Calculated properties

We ran r²SCAN+SOC on neutral interstitial Zr in Zr₅Ge₂Sb in Fmmm, #69 (32-atom supercell, elemental reference states) (remark: doubtful: it includes the strain energy of another functional's geometry) and found that its formation energy is 4.28 eV.